Simulation summary

formula & symmetry & functional & remark & configurational energy (I4/m ordering taken as zero) [meV/atom] \\
\hline
tetragonal Sr2HfZrO6 & P4/mcc & LAK & doubtful: it includes the strain energy of another functional's geometry & 0.636 \\
tetragonal strontium magnesium tungstate & P4/mbm & PBE0 & doubtful: it includes the strain energy of another functional's geometry & 197.0 \\